We ran r2SCAN on NaGeIO$_6$ [P312] and found that its theoretical direct band gap is 3.57 eV.
We ran TASK on Zn$_2$OS [I$\bar{4}$2d] and found that its theoretical smallest vertical gap minus fundamental gap at the TASK level is 0.00 eV.
When Ti2AlC MAX phase [P63/mmc] is calculated with r2SCAN, the spectral bandwidth of optical hyperbolicity is 0.00 eV, the CIELAB chroma C*$_{ab}$ is 4, the L* is 72.3, the color coordinate a* is 1, the b* value is -3 and the minimum ħω_p over polarizations is 2.20 eV.
We ran r²SCAN+rVV10 on SbTeI [C2/m] and found that its shear elastic modulus is 10 GPa and its Young's modulus is 26 GPa.